| Crystal | System | Theory | Remark | Result |
|---|---|---|---|---|
| Si4O5N2 on Si(001) | Si dangling bond (backed by two N and one O) with added OH (charge 0; 4.2 Å into the amorphous Si4O5N2 from the interface; nearest its centre are O at 0.5 Å, H at 1.0 Å and Si at 1.3 Å) in a stack | PBEsol on HSE06 geometries | atoms' shifts narrowly missed their lab check; one small model of the interface | change in initial-state Si 2p binding energy caused by the defect at one atom 4.0 Å from its centre 0.00 eV |
| layer of (001)-oriented m-HfO₂ with an amorphous SiO₂ underlayer | O vacancy with added 2 H (charge +4; 0.1 Å into the amorphous SiO2 from the interface; nearest its centre are O at 1.6 Å, H at 1.9 Å and O at 2.1 Å) in a stack | PBEsol on HSE06 geometries | atoms' shifts narrowly missed their lab check; one small model of the interface; the passivant doesn't stay bonded at the defect | change in initial-state Si 2p binding energy caused by the defect at one atom 4.0 Å from its centre 0.51 eV; change in initial-state Hf 4f binding energy caused by the defect at one atom 4.0 Å from its centre 1.41 eV; change in initial-state O 1s binding energy caused by the defect at one atom 4.3 Å from its centre 1.03 eV; change in initial-state Hf 4f binding energy caused by the defect at one atom 4.4 Å from its centre 0.64 eV; defect-induced initial-state O 1s binding-energy shift averaged over 2 atoms 4.5 Å from the defect center 0.78 eV; change in initial-state O 1s binding energy caused by the defect at one atom 4.6 Å from its centre 0.91 eV |
| slab of GaN with SiO₂-covered polar faces | O vacancy with added F (charge 0; spin moment 1 μB; 1.0 Å into the amorphous SiO2 from the interface at the Ga face (0001) of GaN; nearest its centre are F at 0.0 Å, Si at 1.7 Å and Ga at 2.1 Å) in a stack | PBEsol on HSE06 geometries | atoms' shifts narrowly missed their lab check; one small model of the interface | change in initial-state Si 2p binding energy caused by the defect at one atom 1.7 Å from its centre 0.74 eV; change in initial-state Ga 2p binding energy caused by the defect at one atom 2.1 Å from its centre 0.29 eV; change in initial-state O 1s binding energy caused by the defect at one atom 2.5 Å from its centre 0.18 eV; defect-induced initial-state O 1s binding-energy shift averaged over 2 atoms 2.6 Å from the defect center 0.45 eV; change in initial-state N 1s binding energy caused by the defect at one atom 2.8 Å from its centre 0.35 eV; change in initial-state Ga 2p binding energy caused by the defect at one atom 3.0 Å from its centre -0.60 eV |
| SiO2 on Si(001) (model 3) | Si vacancy (charge +1; spin moment 1 μB; 3.4 Å into the Si from the interface; nearest its centre are Si at 0.3 Å, Si at 2.2 Å and Si at 2.4 Å) in a stack | PBEsol on HSE06 geometries | atoms' shifts narrowly missed their lab check; one small model of the interface; atoms move off their sites; the defect has rebonded away from its first site | change in initial-state Si 2p binding energy caused by the defect at one atom 0.3 Å from its centre 0.63 eV; change in initial-state Si 2p binding energy caused by the defect at one atom 2.2 Å from its centre 0.53 eV; defect-induced initial-state Si 2p binding-energy shift averaged over 2 atoms 2.4 Å from the defect center 0.21 eV; change in initial-state Si 2p binding energy caused by the defect at one atom 2.8 Å from its centre 0.86 eV; defect-induced Si 2p XPS binding energy shift in the initial-state approximation for the one atom of the lower-valued of 2 types located 3.7 Å from the center of the defect 0.32 eV; initial-state Si 2p core-level shift (CLS) in binding energy due to the defect for a single atom at 3.7 Å from its centre (higher in value of 2 inequivalent sites there) 0.54 eV |